Formula  Case  Theory  Remark  Result
hydroxylated α-cristobalite SiO2(101) with 4.9 single silanols per nm²  etch step (*O)3Si(OH) + H2O(g) + H2O(g) → (*O)2Si(OH)2 + *OH + H2O(g) (H2O breaking the Si-O back bond, with a second H2O as the proton's relay), 1.63 nm^2 surface supercell  rev-vdW-DF2//r2SCAN+rVV10  r2SCAN+rVV10 missed its lab check on barriers; a higher saddle may lie on the way  activation barrier (from the adsorbed state) 1.68 eV; transition-state energy (relative to the separated reactants) 0.26 eV; reverse barrier (from the adsorbed products) 0.19 eV
otherwise H-saturated Si(110)  reaction PH3(g) → PH2* + H* (dissociative adsorption; PH2 goes to the Si atom and H to the Ge atom) at two bonded surface atoms (bare Si and bare Ge), periodic surface cell, 1.25 nm²  RPBE//r2SCAN+rVV10  r2SCAN+rVV10 missed its lab check on barriers  activation barrier (from the adsorbed state) 0.70 eV; transition-state energy (relative to the separated reactants) 0.27 eV; reverse barrier 1.49 eV